When Bi migration by the vacancy mechanism in Ti2CN in I41/amd (an ordered alloy, on Ti's site, paired with a vacancy of Ti) is calculated with r2SCAN meta-GGA, the Bader atomic charge of bismuth in the transition-state configuration is 1.57 e, the magnetic moment of Bi at the transition state is 0 μB, the relaxation volume at the saddle point is 17.6 Å^3, the shortest Bi-N interatomic distance at the saddle point is 2.19 Å and the shortest Bi-C interatomic distance at the saddle point is 2.25 Å.
When Bi interstitial in a-Ti₄₂Si₈N₅₀ (geometry-optimized from the largest cavities, site average) is calculated with r2SCAN meta-GGA (remark: a learned potential made the glass), the QTAIM charge of Bi at the equilibrium position is -0.39 e, the Bader volume of Bi at its equilibrium site is 30.2 Å^3, the magnetic moment on Bi at its relaxed site is 0 μB and the d_min(Bi–X) at rest, X = any neighbouring atom is 2.63 Å.